cubic MnIr₃ (Pm-3m) was studied in DFT-HSE06 (remark: doubtful: it includes the strain energy of another functional's geometry), where its energy of formation equals -0.14 eV per atom.